Calculations on TlLaW2O8 [C2/c, monoclinic] with HSE yield a theoretical E_gap of 4.6 eV.
Calculations on the (101) surface of Rb6PdGe4Cl24 [Cm] with r²SCAN+rVV10 yield a surface formation energy of 0.2 J/m^2.
With r²SCAN, we obtain for La3Ti2Ge4N11 [Pc, monoclinic] a bulk modulus B of 97 GPa.
Calculations on Ti8C4N3 [C2/m, monoclinic] with r²SCAN yield a net magnetization of 0.0 μ_B/atom.